First-principles data

According to r2SCAN+rVV10, Na3AgBr4 [Pm-3m] has an electron band mass of 0.29 m_e. At the HSE06 hybrid DFT level, Bi2SbAs3 [Pmmn] shows a calculated band gap of 0.00 eV. According to r2SCAN meta-GGA, CrMnNiGa [F-43m] has an interband part of Im ε(ω) at a photon energy of 3 eV of 11 and an interband part of Im ε(ω) at a photon energy of 5 eV of 7.4. According to r2SCAN meta-GGA, Ba2Au4InSi3 [P-4m2] has a perceptual lightness L* of 78, a CIELAB a* of -1, a yellowness (b*) of 6 and a CIE 1976 a,b chroma of 7.